Computed values

Crystal & Symmetry & Theory & Cell volume per atom [Å3/atom] \\
\hline
SrTi$_2$F$_{11}$ & No. 2 & r2SCAN & 14 \\